TiAlN2 (#141), interstitial Ar atom, Ar replaces N and the displaced N goes off-lattice (lowest-energy site), neighbours 3 Al/5 N/3 Ti; DFT-r2SCAN; shortest Ar-Al distance 2.25 Å; shortest Ar-N distance 2.29 Å; shortest Ar-Ti distance 2.30 Å; distance of Ar from the nearest ideal N site (a vacated one) 0.29 Å